First-principles data

DFT-r2SCAN gives the (11-20) surface of ZrCuSn (P-6m2) (6.6 Å film) a DOS within ~0.2 eV of EF of 0.677 states/eV per atom.
DFT-r2SCAN predicts that a two-dimensional structure of ZrVSnSe6 (Cm, no. 8) (2 layers) has a magnetic moment of 0.12 Bohr magnetons per atom.
DFT-r2SCAN predicts that C substituting for N in TiMoN2 (P-3m1) (1 in 18) has an a of 2.870 angstrom, a c-axis lattice parameter of 5.539 angstrom, an avg. dopant–NN distance (6 neighbors) of 2.155 angstrom and a change in cell volume per atom of 0.462 %.
DFT-r2SCAN predicts that a (11-20) slab of Co6PdNi (P3m1, no. 156) (6.3 Å film) has an electron work function of 4.49 eV.
PBEsol+D3(BJ) predicts that Ca4BiTe2Br (I4/mmm, no. 139) has a calculated largest Eg near the Fermi energy of 1.074 eV and a calculated energy separation between the highest filled and lowest empty states of 1.074 eV.
SCAN0 predicts that a neutral Se vacancy (site 1 of 2) in InBiSe2 (R3m) (28-atom cell) has a calculated largest Eg near the Fermi energy of 1.173 eV and a calculated energy separation between the highest filled and lowest empty states of 1.173 eV.
PBEsol+DMFT gives an aluminum dopant on a nickel site (next to 1 Co, 1 Ge, 7 Ni and 4 Si) in CoNi7Si2Ge2 (Pm, no. 6) (1 in 14) a long-time d-shell moment in the paramagnet (maximum over sites) of 0.164 μB and a maximum instantaneous local moment of a d shell of 1.374 μB.
DFT-r2SCAN predicts that a neutral vacant lanthanum site in SrLa2Rh9 (R-3m, no. 166) (36-atom cell) has an average outward relaxation of the first-neighbor shell around the defect of -0.054 angstrom and a maximum change in position of a host atom of 0.409 angstrom.
DFT-r2SCAN predicts that the (100) surface of RuIr2Co (I4/mmm) (7.5 Å film) has a magnetic moment of 0.88 Bohr magnetons per atom.
DFT (LDA) gives Br substituting for S (next to 2 Sn and 1 Ti) in TiSn3S8 (R-3m) (1 in 16) a calculated largest Eg near the Fermi energy of 0.547 eV and a calculated energy separation between the highest filled and lowest empty states of 0.000 eV.
HSE12 gives a zinc dopant on an aluminum site (site 6 of 10) in Ag3Al5 (P3m1, no. 156) (10% Zn) a DOS within ~0.4 eV of EF of 0.264 states/eV per atom.
optB88-vdW gives an antimony dopant on a selenium site (site 7 of 8) in Ta2WMoSe8 (P1, no. 1) (1 in 16) (remark: doubtful: it includes the strain energy of another functional's geometry) a substitution energy E_sub of 2.17 eV.
DFT-PBEsol predicts that a neutral cadmium-on-tellurium antisite defect (next to 4 Cd) in CdZnTe2 (P-4m2, no. 115) (32-atom cell, from the pure elements) (remark: doubtful: it includes the strain energy of another functional's geometry) has a formation energy E_f of 2.81 eV.
DFT-r2SCAN gives a (001) slab of LaFeF6 (Fm-3m, no. 225) (4.3 Å film) a largest atomic spin magnetic moment of 4.047 μB.
DFT-r2SCAN predicts that a neutral vacant chlorine site in cubic TlMnCl3 (30-atom cell, from the pure elements) has a formation energy E_f of 4.31 eV.
rev-vdW-DF2 gives a (101) thin film of PtIn2 (about 11 Å thick, with Al for the outermost In) (remark: doubtful) a DOS within ~0.2 eV of EF of 0.492 states/eV per atom.
BLYP+D3(BJ) predicts that a (100) thin film of KAuBr3 (about 11 Å thick (on the ordered crystal's own axes)) has a calculated E_gap of 0.43 eV.
DFT-r2SCAN gives Mg2La3C (P2/m, no. 10) (remark: doubtful: the average over energy may be far from the value at the Fermi level itself, and can even change the other way) a DOS within ~0.4 eV of EF of 0.826 states/eV per atom.
r²SCANh predicts that S substituting for Te in TlSe-type InGaTe2 (I4/mcm) (25% S) has a calculated largest Eg near the Fermi energy of 0.403 eV and a calculated energy separation between the highest filled and lowest empty states of 0.403 eV.
DFT-r2SCAN gives a germanium dopant on a carbon site in Ti2C (I4_1/amd, no. 141) (1 in 8) an a of 6.181 angstrom, a c-axis lattice parameter of 8.852 angstrom, an avg. dopant–NN distance (6 neighbors) of 2.405 angstrom and a change in cell volume per atom of 5.542 %.
DFT-r2SCAN predicts that a (11-20) slab of HgZn3S3Se (R3m, no. 160) (9.8 Å film) has a valence band maximum below the vacuum level of 6.03 eV.
SevenNet-l3i5 (machine-learned potential) gives Hf3TiO8 (Immm, no. 71) a G_Hill of 95.46 GPa, a Young's modulus E in the Hill approximation of 249.0 GPa, a mixing energy relative to TiO2 and HfO2 in the P42/mnm structure of 17.51 meV per atom, a ν_VRH of 0.304, a longitudinal acoustic velocity (polycrystalline average) of 6.488 km/s and a vt (polycrystal) of 3.441 km/s.
r²SCAN+SOC gives a tin dopant on a copper site in anti-ReO3 Cu3N (1 in 24) (remark: doubtful) a substitution energy E_sub of 1.11 eV.
DFT-r2SCAN gives a chlorine dopant on a tellurium site (site 6 of 7) in ScGeSb3Te7 (P3m1, no. 156) (1 in 28) (remark: doubtful: it includes the strain energy of another functional's geometry) a substitution energy E_sub of -0.32 eV.
DFT-PBEsol predicts that K2SiH6 (P-3m1) has a hole effective mass (harmonic mean over directions) of 0.840 mₑ, a G_Hill of 14.43 GPa, a Young's modulus E in the Hill approximation of 35.19 GPa, an elastic stiffness constant C11 of 56.05 GPa and an elastic stiffness constant C12 of 12.58 GPa.
r²SCAN+SOC gives a neutral Bi-on-In antisite (site 2 of 2) in In3BiTe4 (I4/mmm) (32-atom cell, from the pure elements) (remark: doubtful: it includes the strain energy of another functional's geometry) a formation energy E_f of 0.53 eV.
DFT-HSE06 gives a lead dopant on a germanium site in SrCo2GeP (I4mm, no. 107) (1 in 5) a substitution energy E_sub of 1.34 eV.
DFT-HSE06 predicts that a neutral vacant selenium site (next to 2 Ag and 2 Sn) in Ag2SnSe3 (Cm, no. 8) (36-atom cell, from the pure elements) has a formation energy E_f of 1.89 eV.
DFT-PBEsol predicts that a (010) slab of Cd2HgSeTe2 (Cm, no. 8) (6.8 Å film) has a surface energy per unit area of 0.27 J m-2.
DFT-PBEsol gives a (11-20) slab of Y2Cu2GeSn (P3m1, no. 156) (8.7 Å film) a surface energy per unit area of 1.52 J m-2.
DFT-HSE06 gives Ga6NP4As (R3) a calculated E_gap of 1.12 eV.
DFT-HSE06 predicts that a (110) slab of RbK2P (Fm-3m, no. 225) (8.4 Å film) has an average nearest-neighbor distance of 3.318 angstrom, a slab thickness between the outermost nuclei of 6.514 angstrom and a shortest interatomic distance of 3.262 angstrom.